At the collision theory for hard spheres 5 Å across level, the gas-phase abstraction reaction of RuF5 with GeH3 to give RuF4 and GeH3F (remark: not checked against measurements; no saddle was found, and the real rate may be far lower; one step's saddle wasn't found in DFT) shows a log10 of an upper bound on the rate constant in cm³ molecule⁻¹ s⁻¹ (100 °C, high-pressure limit) of -9.5, a log10 of an upper bound on the rate constant in cm³ molecule⁻¹ s⁻¹ (200 °C, high-pressure limit) of -9.5, a log10 of an upper bound on the rate constant in cm³ molecule⁻¹ s⁻¹ (300 °C, high-pressure limit) of -9.4 and a log10 of an upper bound on the rate constant in cm³ molecule⁻¹ s⁻¹ (400 °C, high-pressure limit) of -9.4.
According to collision-limit rate theory on CCSD(T)//ωB97X-D3(BJ), the gas-phase protolysis ZrHF3 + H2 → ZrH2F2 + HF (remark: the same calculation in ωB97M-V missed its lab check on rates; no saddle was found, and the real rate may be far lower) has a log10 of an upper bound on the rate constant in cm³ molecule⁻¹ s⁻¹ (100 °C, high-pressure limit) of -39.0, a log10 of an upper bound on the rate constant in cm³ molecule⁻¹ s⁻¹ (200 °C, high-pressure limit) of -32.4, a log10 of an upper bound on the rate constant in cm³ molecule⁻¹ s⁻¹ (300 °C, high-pressure limit) of -28.2 and a log10 of an upper bound on the rate constant in cm³ molecule⁻¹ s⁻¹ (400 °C, high-pressure limit) of -25.2.
According to collision-limit rate theory on PW6B95-D3(BJ)//ωB97X-D3(BJ), the gas-phase reaction of RhCl(PF3)2 with CH3CH(CH3)OH to form Rh(CH3CH(CH3)O)(PF3)2 by proton transfer and HCl elimination (remark: the same calculation in ωB97M-V missed its lab check on rates; no saddle was found, and the real rate may be far lower) has a log10 of an upper bound on the rate constant in cm³ molecule⁻¹ s⁻¹ (100 °C, high-pressure limit) of -22.3, a log10 of an upper bound on the rate constant in cm³ molecule⁻¹ s⁻¹ (200 °C, high-pressure limit) of -20.1, a log10 of an upper bound on the rate constant in cm³ molecule⁻¹ s⁻¹ (300 °C, high-pressure limit) of -18.6 and a log10 of an upper bound on the rate constant in cm³ molecule⁻¹ s⁻¹ (400 °C, high-pressure limit) of -17.5.
At the collision-limit rate theory on CCSD(T)//ωB97X-D3(BJ) level, the reaction of Sc(OH)2Br with H2O to form Sc(OH)3 and HBr in the gas phase (remark: the same calculation in ωB97M-V missed its lab check on rates; no saddle was found, and the real rate may be far lower; a structure keeps a stray imaginary mode) shows a log10 of an upper bound on the rate constant in cm³ molecule⁻¹ s⁻¹ (100 °C, high-pressure limit) of -16.7, a log10 of an upper bound on the rate constant in cm³ molecule⁻¹ s⁻¹ (200 °C, high-pressure limit) of -15.2, a log10 of an upper bound on the rate constant in cm³ molecule⁻¹ s⁻¹ (300 °C, high-pressure limit) of -14.1 and a log10 of an upper bound on the rate constant in cm³ molecule⁻¹ s⁻¹ (400 °C, high-pressure limit) of -13.4.
According to collision-limit rate theory on r2SCAN-D4//ωB97X-D3(BJ), the gas-phase ligand exchange YCl3 + SiH3N(CH3)2 → Y(N(CH3)2)Cl2 + SiH3Cl (remark: not checked against measurements; no saddle was found, and the real rate may be far lower; the pair may be trapped as a complex) has a log10 of an upper bound on the rate constant in cm³ molecule⁻¹ s⁻¹ (100 °C, high-pressure limit) of -18.7, a log10 of an upper bound on the rate constant in cm³ molecule⁻¹ s⁻¹ (200 °C, high-pressure limit) of -16.9, a log10 of an upper bound on the rate constant in cm³ molecule⁻¹ s⁻¹ (300 °C, high-pressure limit) of -15.6 and a log10 of an upper bound on the rate constant in cm³ molecule⁻¹ s⁻¹ (400 °C, high-pressure limit) of -14.8.
According to collision-limit rate theory on PBE0-D3(BJ)//ωB97X-D3(BJ), the reaction of Nb(NH2)2F3 with NH3 to form Nb(NH2)3F2 and HF in the gas phase (remark: the same calculation in ωB97M-V missed its lab check on rates; no saddle was found, and the real rate may be far lower; a second search found a slower path, over a saddle) has a log10 of an upper bound on the rate constant in cm³ molecule⁻¹ s⁻¹ (100 °C, high-pressure limit) of -21.4, a log10 of an upper bound on the rate constant in cm³ molecule⁻¹ s⁻¹ (200 °C, high-pressure limit) of -18.9, a log10 of an upper bound on the rate constant in cm³ molecule⁻¹ s⁻¹ (300 °C, high-pressure limit) of -17.2 and a log10 of an upper bound on the rate constant in cm³ molecule⁻¹ s⁻¹ (400 °C, high-pressure limit) of -16.0.
At the collision-limit rate theory on ωB97M-V//ωB97X-D3(BJ) level, the gas-phase ligand-exchange reaction ZrHCl3 + BH3 → ZrH2Cl2 + BH2Cl (remark: not checked against measurements; no saddle was found, and the real rate may be far lower; the pair may be trapped as a complex) shows a log10 of an upper bound on the rate constant in cm³ molecule⁻¹ s⁻¹ (100 °C, high-pressure limit) of -23.8, a log10 of an upper bound on the rate constant in cm³ molecule⁻¹ s⁻¹ (200 °C, high-pressure limit) of -20.4, a log10 of an upper bound on the rate constant in cm³ molecule⁻¹ s⁻¹ (300 °C, high-pressure limit) of -18.3 and a log10 of an upper bound on the rate constant in cm³ molecule⁻¹ s⁻¹ (400 °C, high-pressure limit) of -16.7.
At the collision-limit rate theory on ωB97M-V//ωB97X-D3(BJ) level, the gas-phase ligand exchange Hf(C2H5)F3 + Zn(C2H5)2 → Hf(C2H5)2F2 + Zn(C2H5)F (remark: not checked against measurements; no saddle was found, and the real rate may be far lower) shows a log10 of an upper bound on the rate constant in cm³ molecule⁻¹ s⁻¹ (100 °C, high-pressure limit) of -25.4, a log10 of an upper bound on the rate constant in cm³ molecule⁻¹ s⁻¹ (200 °C, high-pressure limit) of -22.0, a log10 of an upper bound on the rate constant in cm³ molecule⁻¹ s⁻¹ (300 °C, high-pressure limit) of -19.8 and a log10 of an upper bound on the rate constant in cm³ molecule⁻¹ s⁻¹ (400 °C, high-pressure limit) of -18.2.